antipolar Pbca phase of HfO2 with Y substituted on 6.25% of the cation sites and 1.56% of the O sites vacant for charge compensation, epitaxially strained to the (001) plane of the polar phase at +1% biaxial strain, in its own lowest-energy orientation, single Hf30Y2O63 SQS by r²SCAN+rVV10 => cell volume per cation 33.60 Å³, mean in-plane stress (tensile positive) 3.2 GPa